Simulation summary

When the MnBiS2Br (100) surface (space group C2/m) (slab thickness = 6.2 Å) is calculated with HISS (remark: not the ground state), the net magnetization is 1.00 μB per atom. When the Sc2ZrO (11-20) surface (space group P6_3/mmc) (slab thickness = 4.7 Å) is calculated with HISS, the density of electronic states g(E) within roughly 0.2 eV on either side of the Fermi level is 0.936 states/eV per atom. We ran DFT (PBEsol) on the neutral platinum vacancy (site 3 of 3) in Ca2Pt4CuGe3 (space group P-4m2) (30-atom simulation cell, with respect to the elemental phases) and found that its formation energy is 1.37 eV. We ran r2SCAN+rVV10 on the (10-10) surface of MgYNi2Si2 (space group P-3m1) (13.9 Å film) (remark: doubtful: it includes the strain energy of another functional's geometry) and found that its surface formation energy is 2.28 J/m2. When Pd substituting for Al in Al2O3 (space group Pbcn) (1 in 16) is calculated with DFT (PBEsol), the cell spin magnetic moment is 1 μ_B and the max. atomic spin moment ms is 0.524 μ_B. We ran MACE-MPA-0 (machine-learned potential) on a neutral selenium-on-lead antisite defect (site 2 of 7) in Pb7Se4Te3 (space group Cm) (42-atom simulation cell, with respect to the elemental phases) and found that its formation energy is 1.93 eV. We ran HSE06 hybrid DFT on the neutral indium vacancy in MgLaZnIn2 (space group I-4m2) (25-atom simulation cell, with respect to the elemental phases) (remark: doubtful: it includes the strain energy of another functional's geometry) and found that its formation energy is 0.92 eV. We ran PBEsol+SOC on a neutral Zn vacancy in MgBeZn2O4 (space group I-42m) (40-atom cell) and found that its cell spin magnetic moment is 1.999 μ_B, its max. atomic spin moment ms is 0.267 μ_B and its largest magnitude of the atomic orbital moment μL is 0.002 μ_B. We ran HSE06 hybrid DFT on Nb2CrMo3 (space group R-3m) and found that its density of electronic states g(E) within roughly 0.4 eV on either side of the Fermi level is 0.698 states/eV per atom and its formation energy referenced to the Fd-3m phases of NbCr2 and NbMo2 is 7.303 meV/atom. When scandium substituting for calcium in SrCaNI (space group R3m) (substituted fraction x = 1/7) is calculated with r2SCAN meta-GGA (remark: doubtful), the cell spin magnetic moment is 0.479 μ_B and the max. atomic spin moment ms is 0.021 μ_B. When the neutral molybdenum self-interstitial in ordered MoS1.5Se0.5 (space group P-6m2) (simulation box of 36 atoms) is calculated with rVV10 (remark: doubtful: the moment doesn't fit the electron count, so bands are partly filled on this k-mesh), the computed highest occupied to lowest unoccupied eigenvalue gap is 0.000 eV. When a neutral indium-on-zinc antisite defect in Rh4NiZnIn2 (space group P4/mmm) (simulation box of 32 atoms) is calculated with r2SCAN+rVV10, the density of electronic states g(E) within roughly 0.4 eV on either side of the Fermi level is 0.452 states/eV per atom, the DOS spin polarization near EF is -34.76 %, the cell spin magnetic moment is 7.702 μ_B and the max. atomic spin moment ms is 1.131 μ_B. We ran r2SCAN meta-GGA on the neutral copper vacancy (site 2 of 2) in Cu3SiTe4 (space group I-42m) (32-atom simulation cell, with respect to the elemental phases) and found that its formation energy is 0.66 eV. We ran PET-MAD-S 1.6 (machine-learned potential) on the (110) surface of TaAu5 (space group C2/m) (11.1 Å film) and found that its surface formation energy is 1.25 J/m2. We ran r2SCAN+rVV10 on scandium substituting for vanadium (next to 4 Se and 2 Te) in Mo2V2Se7Te (space group Cm) (substituted fraction x = 1/4) (remark: doubtful: it includes the strain energy of another functional's geometry) and found that its substitution energy is -0.59 eV. When a sheet of InNbO3 is calculated with r2SCAN meta-GGA, the lattice parameter a is 5.293 Å and the vertical height h between the lowest and highest atoms is 5.051 Å.